DFT results

When a La5AgZn4(105) slab (P4/mmm, tetragonal) (outermost layer La5AgZn4, subsurface La5AgZn4) is calculated with DFT (r2SCAN), the work function is 3.11 eV.
When a Cu3V2O8(111) slab (P21/c, monoclinic) (outermost layer O (out of 3 O), subsurface Cu, O, 2 O (out of 3 O) and V) is calculated with DFT (r2SCAN), the sphere-integrated magnetic moment of the topmost copper atoms is 0.58 Bohr magnetons.
When a Bi2W2O9(010) slab (Pbcn, orthorhombic) (outermost layer 2 O, subsurface 4 O, from the bulk band edges) is calculated with hybrid DFT (HSE06), the IP is 8.07 eV.
When a Ni substitutional on Cd in HgCd2S3 (Cc, monoclinic) (4a site at x = 0.5, y = 0.08, z = 0.5, growth conditions giving the lowest defect formation energy) is calculated with r2SCAN+rVV10 with HSE06 band edges, the defect formation energy at the valence band maximum (q = +1) is 0.22 eV, the defect formation energy at the valence band maximum (q = 0) is 0.54 eV and the defect formation energy at the valence band maximum (q = -1) is 2.27 eV.
We ran DFT (r2SCAN) on the (010) surface of MgCrO4 (C2/m) (ending in 2 O (out of 6 O) over Mg, Cr, 4 O (out of 6 O) and Mg2Cr2O4) and found that its calculated E_gap at the surface is 2.50 eV.
When In on Hf's site in HfO2 (Pca21) is calculated with hybrid DFT (HSE06) (remark: the host may rearrange around In_Hf(+1)), the net magnetic moment of the defect with charge +1 is 2 Bohr magnetons.
When the (110) surface of ScNi (Pm-3m) (ending in ScNi over ScNi) is calculated with DFT (r2SCAN), the mean tensile surface stress (τ11 + τ22)/2 is 1.7 N/m.
We ran DFT (r2SCAN) on a wolframite-type ScTaO4(011) slab (P2/c, monoclinic) (outermost layer O, subsurface Sc, from the bulk band edges) and found that its conduction band minimum below the vacuum level is 1.76 eV.
When a monoclinic AgO(111) slab (outermost layer O, subsurface 2 Ag, from the bulk band edges) is calculated with hybrid DFT (HSE06), the IP is 6.78 eV.
We ran DFT (r2SCAN) on an Y2Cu2O5(001) slab (Pna21, orthorhombic) (outermost layer a half-occupied layer of O, subsurface Cu, from the bulk band edges) and found that its conduction band minimum below the vacuum level is 4.20 eV.
When a Na3BeAlSi2O8(001) slab (P21212, orthorhombic) (outermost layer BeO2, subsurface 2 Na) is calculated with DFT (r2SCAN), the calculated E_gap at the surface is 3.51 eV.
We ran r2SCAN with HSE06 band edges on a native Zr interstitial in La2Zr2O7 (C2/m, monoclinic) (remark: further charges may be stable) and found that its (1+/0) donor level above the valence band is 4.77 eV, its (1+/0) donor level below the conduction band is 0.87 eV, its (0/1-) acceptor level above the valence band is 5.25 eV, its (0/1-) acceptor level below the conduction band is 0.39 eV, its (1-/3-) transition level above the valence band is 5.63 eV and its (1-/3-) transition level below the conduction band is 0.00 eV.
We ran r2SCAN+rVV10 with HSE06 band edges on a Sb-on-Al antisite in ordered Ga0.8Al0.2Sb (R3m, rhombohedral) (remark: further charges may be stable) and found that its (2+/1+) double donor level above the valence band is 0.21 eV, its (2+/1+) double donor level below the conduction band is 0.75 eV, its (1+/0) donor level above the valence band is 0.80 eV and its (1+/0) donor level below the conduction band is 0.17 eV.
When an ordered Mg0.25Cd0.5Zn0.25Te(102) slab (I-4, tetragonal) (outermost layer Te, subsurface MgCd2ZnTe3, from the bulk band edges) is calculated with r2SCAN+rVV10, the IP is 5.66 eV.
We ran r2SCAN with HSE06 band edges on La on Sr's site in Ba6SrZr(BO3)6 (R-3) (in the growth that favours it most) (remark: further charges may be stable) and found that its ΔHf (EF = E_VBM + Eg/2) is -0.91 eV.
We ran hybrid DFT (HSE06) on a TaNiGa(100) slab (F-43m, cubic) (outermost layer TaGa, subsurface Ni, from the bulk band edges) and found that its IP is 4.73 eV.